DFT results

Calculations on an oxygen vacancy in zircon (ZrSiO₄) (charge -1, spin 1/2, about Cs symmetry, nucleus: Zr with 7 O at 2.11 to 2.29 Å, 3.56 Å from the atom with the most spin) with HSE06 (remark: hardly checked against measurements for such a metal; much of the isotropic part may be the PAW potential's error; the isotropic part is numerically unsure by about 3 MHz; the orbital term is left out, and may be large; the isotropic part lacks core polarization) yield a ⁹¹Zr principal hyperfine coupling constant of smallest magnitude of 4.52 MHz, a ⁹¹Zr principal hyperfine coupling constant of intermediate magnitude of 4.60 MHz and a ⁹¹Zr principal hyperfine coupling constant of largest magnitude of 6.51 MHz.